With r2SCAN+rVV10, we obtain for Fm-3m Ag(100) on top of Fm-3m KF(100) (remark: this method failed a lab check: work of separation) a work of separation of 0.318 J/m2. With r2SCAN+rVV10, we obtain for Pm-3m BaMoO3(111) on top of Pnma Ni3B(010) a work of separation of 3.10 J/m2, a closest atomic contact across the interface of 1.89 Å and a contact potential difference Φ(BaMoO3) − Φ(Ni3B) of -0.507 eV. With r2SCAN+rVV10, we obtain for Pnma LaFeO3(100) on top of R-3c LaAlO3(10-14) a work of separation of 3.33 J/m2, a closest atomic contact across the interface of 1.87 Å and an interfacial dipole shift of 0.0503 eV. Calculations on Pd(001) on a MgCO3(10−14) substrate with r2SCAN+rVV10 (remark: this method failed a lab check: a work of adhesion's change between two substrates) yield a work of separation of 0.690 J/m2, an adhesion energy W_ad (capped at twice the metal's surface energy) of 0.693 J/m2 and a θ_c of 132 degrees. Calculations on P42/mnm MgF2(100) on top of Pbam PbZrO3(011) with r2SCAN+rVV10 yield a work of separation of 0.947 J/m2, a closest atomic contact across the interface of 2.01 Å and an interfacial dipole shift of 0.982 eV. Calculations on Fm-3m ScN(100) on top of P42/mnm TiO2(100) with r2SCAN+rVV10 yield a work of separation of 0.558 J/m2, a closest atomic contact across the interface of 2.34 Å and an interfacial dipole shift of -1.22 eV. Calculations on P63/mmc Ho(10-10) on top of F-43m ZnS(100) with r2SCAN+rVV10 (remark: this method failed a lab check: work of separation) yield a work of separation of 2.81 J/m2. Calculations on P21 HfZrO4(10-2) [ferroelectric hafnia (210)] on P63mc ZnO(11-20) with r2SCAN+rVV10 yield a work of separation of 1.55 J/m2, a closest atomic contact across the interface of 1.97 Å and an interfacial dipole shift of 0.336 eV. With r2SCAN+rVV10, we obtain for P4/nmm SrHCl(001) on top of Pm-3m BaSnO3(110), lattice match 3 a work of separation of 0.628 J/m2, a closest atomic contact across the interface of 2.60 Å and an interfacial dipole shift of 0.944 eV. Calculations on P6/mmm La10Si8O3(10-10) on Fm-3m ZrN(100) with r2SCAN+rVV10 yield a work of separation of 1.61 J/m2, a closest atomic contact across the interface of 1.97 Å and a contact potential difference Φ(La10Si8O3) − Φ(ZrN) of 0.868 eV. Calculations on Pnma Sb2Se3(100) on top of Pnma YCuS2(100) with r2SCAN+rVV10 yield a work of separation of 0.270 J/m2, a closest atomic contact across the interface of 2.93 Å and an interfacial dipole shift of -0.372 eV. With r2SCAN+rVV10, we obtain for Immm Nb3B4(001) on top of P6/mmm YbSi2(11-21) a work of separation of 3.19 J/m2 and a closest atomic contact across the interface of 2.22 Å. With r2SCAN+rVV10, we obtain for Cmce CoGe2(110) on top of Pm-3m TaIr3(110) a work of separation of 4.68 J/m2, a closest atomic contact across the interface of 2.36 Å and a contact potential difference Φ(CoGe2) − Φ(TaIr3) of -0.0361 eV. With r2SCAN+rVV10, we obtain for P42/mnm CrO2(110) on Pmmn CuTe(001), fit 2 a work of separation of 0.497 J/m2, a closest atomic contact across the interface of 2.72 Å and a contact potential difference Φ(CrO2) − Φ(CuTe) of 1.50 eV. Calculations on P63/mmc Mg(0001) on top of P6/mmm LaGa2(10-11), lattice match 3 with r2SCAN+rVV10 yield a work of separation of 1.42 J/m2, a closest atomic contact across the interface of 2.70 Å and a contact potential difference Φ(Mg) − Φ(LaGa2) of 0.103 eV. Calculations on P-6m2 TaN(10-10) on top of F-43m ZnSe(110) with r2SCAN+rVV10 (remark: this method failed a lab check: work of separation) yield a work of separation of 0.344 J/m2. Calculations on Fm-3m MgO(100) on top of F-43m AlAs(110) with r2SCAN+rVV10 yield a work of separation of 0.527 J/m2, a closest atomic contact across the interface of 1.88 Å and an interfacial dipole shift of -2.23 eV. With r2SCAN+rVV10, we obtain for P63/mmc Ta2AlC(0001) on F-43m BAs(110) (remark: this method failed a lab check: work of separation) a work of separation of 3.32 J/m2. Calculations on Pm-3m YZn(100) on top of Fm-3m NaF(100) with r2SCAN+rVV10 (remark: this method failed a lab check: work of separation) yield a work of separation of 0.380 J/m2. With r2SCAN+rVV10, we obtain for Fm-3m Au(111) on P63mc MgTe(10-10) (remark: this method failed a lab check: work of separation) a work of separation of 0.969 J/m2. Calculations on P63/mmc Ti3AlC2(0001) on top of Pna21 MgSiN2(010) with r2SCAN+rVV10 (remark: this method failed a lab check: work of separation) yield a work of separation of 3.16 J/m2. With r2SCAN+rVV10, we obtain for Amm2 BaTiO3(100) on Fd-3m CoAl2O4(100) a work of separation of 2.31 J/m2, a closest atomic contact across the interface of 1.76 Å and an interfacial dipole shift of -0.0656 eV. With r2SCAN+rVV10, we obtain for P42/mnm CrO2(110) on top of Im-3m Na(110) a work of separation of 2.58 J/m2, a closest atomic contact across the interface of 2.18 Å and a contact potential difference Φ(CrO2) − Φ(Na) of 3.15 eV. Calculations on Fm-3m SrCl2(110) on top of I222 Ag2BaSnS4(001) with r2SCAN+rVV10 yield a work of separation of 0.371 J/m2, a closest atomic contact across the interface of 3.00 Å and an interfacial dipole shift of -0.702 eV. Calculations on Fm-3m NbN(100) on Fm-3m MgO(100), fit 2 with r2SCAN+rVV10 (remark: this method failed a lab check: work of separation) yield a work of separation of 2.29 J/m2. Calculations on Fm-3m NaCl(100) on top of Pbca PdS2(001) with r2SCAN+rVV10 yield a work of separation of 0.346 J/m2, a closest atomic contact across the interface of 2.98 Å and an interfacial dipole shift of -0.246 eV. Calculations on Pm-3m YZn(100) on top of F-43m ZnS(110), lattice match 2 with r2SCAN+rVV10 (remark: this method failed a lab check: work of separation) yield a work of separation of 1.92 J/m2. With r2SCAN+rVV10, we obtain for Fm-3m KBr(100) on top of I4/mmm Rb2CaH4(001), lattice match 2 a work of separation of 0.163 J/m2, a closest atomic contact across the interface of 3.05 Å and an interfacial dipole shift of 0.347 eV. With r2SCAN+rVV10, we obtain for Fm-3m LiH(100) on R-3m LiCoO2(10-14) a work of separation of 2.26 J/m2, a closest atomic contact across the interface of 1.62 Å and an interfacial dipole shift of -1.27 eV. Calculations on I4/m Ta4N5(001) on top of Fm-3m MgO(100) with r2SCAN+rVV10 (remark: this method failed a lab check: work of separation) yield a work of separation of 2.58 J/m2. Calculations on Pm-3m TiRu(110) on P42/mnm SnO2(110) with r2SCAN+rVV10 (remark: this method failed a lab check: work of separation) yield a work of separation of 3.08 J/m2. Calculations on P4/mmm BaNb4O6(001) on C2/m Ni3Sn4(001), fit 2 with r2SCAN+rVV10 yield a work of separation of 1.14 J/m2, a closest atomic contact across the interface of 2.08 Å and a contact potential difference Φ(BaNb4O6) − Φ(Ni3Sn4) of -0.984 eV.